Calculated properties

With transition-state theory on rev-vdW-DF2//r2SCAN+rVV10, we obtain for the reaction N-H* + Hf(NEtMe)4 → N-Hf(NEtMe)3* + HNEtMe (Hf(NEtMe)4 = tetrakis(ethylmethylamido)hafnium) at a full inhibitor layer of acetic acid (bound by AcOH + NH2* → C2H3O2* + NH3; 4.3 per nm²) on NH2/NH-terminated amorphous Si3N4 (4.3 NH2/nm², 4.3 NH/nm²) (surface cell area 1.16 nm², p = 10 Pa) (remark: not checked against measurements; its edge-sharing tetrahedra may be unusually reactive; one patch of a glass that a learned potential made; the slab has a lower form; with estimated vibrations) a lg(k_rev/s⁻¹), T = 250 °C of 7.5 and a lg of the reactive collision probability at the surface at 250 °C of -23.6.

With transition-state theory on ωB97M-V//r2SCAN+rVV10, we obtain for the reaction O-H* + Mo(NMe2)4 → O-Mo(NMe2)3* + HNMe2 (Mo(NMe2)4 = tetrakis(dimethylamido)molybdenum) on hydroxylated monoclinic ZrO2(-111), with 4.5 bridging OH per nm² (1.33 nm² cell, gas at 10 Pa) (remark: r2SCAN+rVV10 missed its lab check on sticking probabilities; a lower path may exist; its electronic state is in doubt) a lg(k_rev/s⁻¹), T = 250 °C of 13.0.

With transition-state theory on r2SCAN+rVV10, we obtain for the reaction Hf(NMe2)4 → C8H23HfN4* + H* (by C-H scission; Hf(NMe2)4 = tetrakis(dimethylamido)hafnium) at a full inhibitor layer of butanal (bound by butanal → C4H7O* + H*; 3.8 per nm²), less one molecule per cell, on bare C54-TiSi2(001) (1.57 nm² cell, gas at 10 Pa) (remark: not checked against measurements; a product has no bond to the surface, and might desorb; the inhibitors move aside, over an unknown barrier; the slab has a lower form; with estimated vibrations) a lg(k_rev/s⁻¹), T = 250 °C of 10.5.

With transition-state theory on rev-vdW-DF2//r2SCAN+rVV10, we obtain for the reaction O-H* + MoO2Cl2 → O-MoO2Cl* + HCl on TiN(111), with a full layer of O in the places of the next N, and H on one O in three (0.93 nm² cell, gas at 10 Pa) (remark: this method missed its lab check on sticking probabilities; the path was followed in a higher electronic state) a lg(k_rev/s⁻¹), T = 250 °C of 7.1 and a lg of the reactive collision probability at the surface at 250 °C of -2.8.

With transition-state theory on rev-vdW-DF2//r2SCAN+rVV10, we obtain for the reaction [C5H14NSi]* + SiH2I2 → I* + [C5H14NSi]SiH2I* at a full inhibitor layer of (dimethylamino)trimethylsilane (bound by SiMe3(NMe2) → SiC5H14N* + ½ H2; 2.0 per nm²) on bare W(110) (1.48 nm² cell, gas at 10 Pa) (remark: not checked against measurements; a product has no bond to the surface, and might desorb; other bonds change too; with estimated vibrations) a lg(k_rev/s⁻¹), T = 400 °C of -3.4.

Calculations on the reaction [C2H5O]* + MoCl5 → Cl* + [C2H5O]MoCl4 at a full inhibitor layer of ethanol (bound by EtOH + OH* → C2H5O* + H2O; 4.7 per nm²) on non-crystalline Ta2O5 with 4.7 surface OH groups per square nanometer (surface cell area 1.27 nm², p = 10 Pa) with transition-state theory on rev-vdW-DF2//r2SCAN+rVV10 (remark: not checked against measurements; a higher saddle may lie on the way; from a constrained structure, not a true saddle; in the adsorbed product the ligand only bridges to the surface; one patch of a glass that a learned potential made; the products lie above the transition state; the slab has a lower form; the top may be a constrained point on the way into the layer; with estimated vibrations) yield a lg(k_rev/s⁻¹), T = 400 °C of 6.5.

With transition-state theory on rev-vdW-DF2//r2SCAN+rVV10, we obtain for the reaction Mo(cht)(CO)3 → Mo(cht)(CO)2* + CO* (Mo(cht)(CO)3 = tricarbonyl(cycloheptatriene)molybdenum) on Mo (110), bare (surface cell area 1.12 nm², p = 10 Pa) (remark: this method missed its lab check on sticking probabilities; a higher saddle may lie on the way) a lg(k_rev/s⁻¹), T = 250 °C of 6.5.

Calculations on the reaction [C6H6N]* + MoO2Cl2 → Cl* + [C6H6N]MoO2Cl at a full inhibitor layer of aniline (bound by aniline + OH* → C6H6N* + H2O; 4.3 per nm²), less one molecule per cell, on amorphous InGaZnO4 with 6.9 OH per nm² (1.16 nm² cell, gas at 10 Pa) with transition-state theory on r2SCAN+rVV10 (remark: not checked against measurements; an unconfirmed saddle; in the adsorbed product the ligand only bridges to the surface; one patch of a glass that a learned potential made; the slab has a lower form; with estimated vibrations) yield a lg(k_rev/s⁻¹), T = 400 °C of 10.7.

With transition-state theory on rev-vdW-DF2//r2SCAN+rVV10, we obtain for the reaction HfCp(NMe2)3 → C11H22HfN3* + H* (by C-H scission; HfCp(NMe2)3 = (cyclopentadienyl)tris(dimethylamido)hafnium) on bare Cu(111) (0.88 nm² cell, gas at 10 Pa) (remark: this method missed its lab check on sticking probabilities) a lg(k_rev/s⁻¹), T = 250 °C of 11.3 and a lg of the reactive collision probability at the surface at 250 °C of -2.5.

With transition-state theory on optB88-vdW//r2SCAN+rVV10, we obtain for the reaction OH* + Hhfac → hfac* + H2O (Hhfac = hexafluoroacetylacetone (enol)) on non-crystalline HfO2 with 6.7 surface OH groups per square nanometer (surface cell area 1.19 nm², p = 10 Pa) (remark: r2SCAN+rVV10 missed its lab check on sticking probabilities; one patch of a glass that a learned potential made; other bonds change too; with estimated vibrations) a lg(k_rev/s⁻¹), T = 250 °C of 6.5.

With transition-state theory on HSE06-D3(BJ)//r2SCAN+rVV10, we obtain for the reaction O-H* + SiH3Cl → O-SiH3* + HCl on non-crystalline Al2O3 with 7.2 surface OH groups per square nanometer (surface cell area 1.11 nm², p = 10 Pa) (remark: r2SCAN+rVV10 missed its lab check on sticking probabilities; a higher saddle may lie on the way; one patch of a glass that a learned potential made; other bonds change too; the saddle may be that of another motion; the slab has a lower form) a lg(k_rev/s⁻¹), T = 250 °C of 7.0 and a lg of the reactive collision probability at the surface at 250 °C of -1.5.

Calculations on the reaction Ru(EtCp)(dmpd) → C14H19Ru* + H* (by C-H scission; Ru(EtCp)(dmpd) = (2,4-dimethylpentadienyl)(ethylcyclopentadienyl)ruthenium) at a full inhibitor layer of (dimethylamino)trimethylsilane (bound by SiMe3(NMe2) → SiC5H14N* + ½ H2; 1.9 per nm²), less one molecule per cell, on bare Ru(0001) (1.57 nm² cell, gas at 10 Pa) with transition-state theory on optB88-vdW//r2SCAN+rVV10 (remark: not checked against measurements; an unconfirmed saddle; with estimated vibrations) yield a lg(k_rev/s⁻¹), T = 250 °C of 5.5 and a lg of the reactive collision probability at the surface at 250 °C of 0.0.

Calculations on the reaction O-H* + RuO4 → O-RuO3(OH)* on disordered RuO2 layer on Ru(0001), with 3.8 OH per nm² (a model of ruthenium's native oxide) (1.57 nm² cell, gas at 10 Pa) with transition-state theory on optB88-vdW//r2SCAN+rVV10 (remark: r2SCAN+rVV10 missed its lab check on sticking probabilities; its electronic state is in doubt; one patch of a glass that a learned potential made; other bonds change too) yield a lg(k_rev/s⁻¹), T = 250 °C of 3.8.

Calculations on the reaction [C6H6N]* + Hf(NMe2)4 → NMe2* + [C6H6N]Hf(NMe2)3 (Hf(NMe2)4 = tetrakis(dimethylamido)hafnium) at a full inhibitor layer of aniline (bound by aniline + OH* → C6H6N* + H2O; 3.6 per nm²), less one molecule per cell, on wurtzite CoO(0001) with 5.7 bridging OH per nm² (a model of native cobalt oxide) (surface cell area 1.40 nm², p = 10 Pa) with transition-state theory on optB88-vdW//r2SCAN+rVV10 (remark: not checked against measurements; a higher saddle may lie on the way; from a constrained structure, not a true saddle; in the adsorbed product the ligand only bridges to the surface; the products lie above the transition state; the top may be a constrained point on the way into the layer; this method nearly closes the oxide's gap; with estimated vibrations) yield a lg(k_rev/s⁻¹), T = 250 °C of 9.1.

Calculations on the reaction [C2H5O]* + Hf(NMe2)4 → NMe2* + [C2H5O]Hf(NMe2)3 (Hf(NMe2)4 = tetrakis(dimethylamido)hafnium) at a full inhibitor layer of ethanol (bound by EtOH + OH* → C2H5O* + H2O; 3.4 per nm²) on amorphous MoO3 with 4.1 OH per nm² (a model of molybdenum's native oxide) (1.46 nm² cell, gas at 10 Pa) with transition-state theory on optB88-vdW//r2SCAN+rVV10 (remark: not checked against measurements; from a constrained structure, not a true saddle; one patch of a glass that a learned potential made; with estimated vibrations) yield a lg(k_rev/s⁻¹), T = 250 °C of 7.9 and a lg of the reactive collision probability at the surface at 250 °C of 0.0.

Calculations on the reaction O-H* + Hf(OtBu)4 → O-Hf(OtBu)3* + tBuOH (Hf(OtBu)4 = tetrakis(tert-butoxo)hafnium) at a full inhibitor layer of bis(dimethylamino)dimethylsilane (bound by SiMe2(NMe2)2 + H* → SiC4H12N* + C2H7N; 2.1 per nm²) on non-crystalline SiO2 with 4.1 surface OH groups per square nanometer (surface cell area 1.45 nm², p = 10 Pa) with transition-state theory on optB88-vdW//r2SCAN+rVV10 (remark: not checked against measurements; one patch of a glass that a learned potential made; the slab has a lower form; with estimated vibrations) yield a lg(k_rev/s⁻¹), T = 250 °C of 6.4 and a lg of the reactive collision probability at the surface at 250 °C of -13.0.